{"formula": "La5Rh2Bi", "sg": "Fmmm", "case": "lead on the bismuth site, on 1 of 4 sublattice sites", "xc": "HSE", "remark": "doubtful: it includes the strain energy of another functional's geometry", "substitution energy E_sub [eV]": 0.68}
{"formula": "1T-titanium(IV) selenide", "case": "cadmium on the titanium site, on 1 of 9 sublattice sites", "xc": "rVV10", "substitution energy E_sub [eV]": 3.48}
{"formula": "Mn (elemental manganese)", "sg": "Fm-3m", "case": "zinc on a lattice site, on 1 of 27 sublattice sites", "xc": "SOGGA", "remark": "doubtful: it includes the strain energy of another functional's geometry", "substitution energy E_sub [eV]": 0.39}
{"formula": "Ag2In2Se3Te", "sg": "C2", "case": "zinc on the indium site, on 1 of 8 sublattice sites", "xc": "PET-OMat-S (machine-learned potential)", "substitution energy E_sub [eV]": 0.25}
{"formula": "HfNb2C2", "sg": "C2/m", "case": "Na substituting for Hf, 1 in 7", "xc": "vdW-DF3-opt2", "remark": "doubtful: it includes the strain energy of another functional's geometry", "substitution energy E_sub [eV]": 4.53}
{"formula": "CuCr2Te4", "sg": "I4_1/amd", "case": "bismuth on the copper site, on 1 of 4 sublattice sites", "xc": "r²SCAN+rVV10", "remark": "doubtful: it includes the strain energy of another functional's geometry", "substitution energy E_sub [eV]": 1.20}
{"formula": "orthorhombic magnesium germanium nitride", "case": "tin on the germanium site, on 1 of 8 sublattice sites", "xc": "HSE", "substitution energy E_sub [eV]": 1.32}
{"formula": "Cu2CdSiS3Te", "sg": "Cm", "case": "arsenic on the sulfur site (site 1 of 2), on 1 of 12 sublattice sites", "xc": "HSE", "substitution energy E_sub [eV]": 1.85}
{"formula": "TaW2SnS8", "case": "Cl substituting for S (next to 3 W) in a sheet, 1 in 32", "xc": "SevenNet-0 (machine-learned potential)", "substitution energy E_sub [eV]": 0.18}
{"formula": "BaAu2GaAl", "sg": "Cmme", "case": "Ni substituting for Au (4-fold site), 1 in 12", "xc": "GGA-PBEsol", "substitution energy E_sub [eV]": 0.92}
{"formula": "BaLa2PdO5", "sg": "P4/mbm", "case": "iron on the palladium site, on 1 of 4 sublattice sites", "xc": "GGA-PBEsol", "substitution energy E_sub [eV]": -0.17}
{"formula": "La2CuGa4Al3", "sg": "C222", "case": "Sn substituting for Ga (site 2 of 3), 1 in 12", "xc": "HSE", "substitution energy E_sub [eV]": 0.88}
{"formula": "orthorhombic SrCuO2", "case": "silver on the strontium site, on 1 of 8 sublattice sites", "xc": "optB88-vdW", "remark": "doubtful: it includes the strain energy of another functional's geometry", "substitution energy E_sub [eV]": 5.66}
{"formula": "Mg3V2O8 (magnesium orthovanadate)", "sg": "R-3m", "case": "phosphorus on the oxygen site (3-fold site), on 1 of 32 sublattice sites", "xc": "GGA-PBEsol", "substitution energy E_sub [eV]": 6.34}
{"formula": "InGa5P4As2", "sg": "C222", "case": "silicon on the gallium site (site 1 of 3), on 1 of 10 sublattice sites", "xc": "r²SCAN", "remark": "doubtful", "substitution energy E_sub [eV]": 1.64}
{"formula": "Au5Sn", "sg": "R32", "case": "vanadium on the tin site, on 1 of 4 sublattice sites", "xc": "SOGGA11", "remark": "doubtful: it includes the strain energy of another functional's geometry", "substitution energy E_sub [eV]": 0.60}